At the r2SCAN+rVV10//rev-vdW-DF2 level, the reaction SiCl* → Cl* + Si* on Si-terminated tetragonal MoSi2(112) precovered with 4.8 Si per nm² (1.24 nm² cell) (remark: the same calculation in rev-vdW-DF2 missed its lab check on clean surfaces' barriers; the barrier may be far too high, as the path may not begin at the reactant's lowest pose; the surface itself rearranges; a lower path, on which other bonds change too, may exist; the clean surface's value is doubtful) shows an E_TS(covered) − E_TS(clean), both relative to the gas phase of 0.16 eV.